First-principles data

## Ga8PdMn3 [P4/mmm]
r²SCAN results
density ρ: 6.83 g/cm3
energy above the convex hull of competing phases: 55 meV per atom
crystal binding energy relative to isolated atoms: 3.24 eV per atom
electronic density of states at the Fermi level N(EF): 0.36 per eV per atom